Computed values

C2H18CdN2O12S2 (P-1)
functional: LDA
calculated band gap: 4.88 eV

C18H8N4O2 (C2/m), at 2 GPa
functional: HSE06+D3(BJ)
remark: without LO-TO splitting
highest-frequency Γ mode without LO–TO splitting: 3240 cm^-1

lanthanum oxide (Pnma), biaxial ε∥ = -0.5%, (100) plane
functional: HSE06
calculated lowest direct band-gap energy E_dir: 4.090 eV
experiment: La2O3 (C-form, Ia-3): optical gap = 5.6 eV (film, onset of strong absorption, UV absorption edge)

Ti3Mo (I4/mmm)
functional: PET-MAD-S 1.6 (machine-learned potential)
E − E(Immm): 144.4 meV atom⁻¹